Computed values

Crystal & Space group & Functional & Result \\
\hline
NaLiSnMoO$_{6}$ & No. 146 & DFT-PBEsol & density 5.070 g/cm³; mean distance to the nearest neighbour 1.977 Å; lattice constant a 5.359 Å; lattice constant c 13.45 Å; mean distance from the Sn site to its 3 nearest neighbours 2.040 Å \\
NbW3S8 & Pm & r2SCAN+D3(BJ) & density 6.729 g/cm³; mean distance to the nearest neighbour 2.417 Å; lattice constant a 5.760 Å; lattice constant b 3.250 Å; lattice constant c 11.94 Å; β of the conventional cell 95.79 ° \\